Calculated properties

r2SCAN+rVV10 gives a (001)-oriented rock-salt MgO/BeO superlattice (2/1 cation-layer stacking, stress-free) (remark: not checked against measurements; the rock-salt cell is probably only metastable; functionals give different forms of the rock-salt cell) an energy with respect to 0.667 rock-salt MgO + 0.333 wurtzite BeO of 392.6 meV per formula unit.